Computed values

zinc-blende GaAs [No. 216], Ir atom occupying a Ga lattice site, lowest formation energy configuration for each q by r2SCAN (remark: the spin is unsure) -> trap level Et − Ev (0/−) 0.69 eV, linear pressure coefficient of ε(0/-1) − E_VBM 8 meV/GPa, pressure dependence of the (0/-1) level depth below EC, d(EC − ET)/dP 103 meV/GPa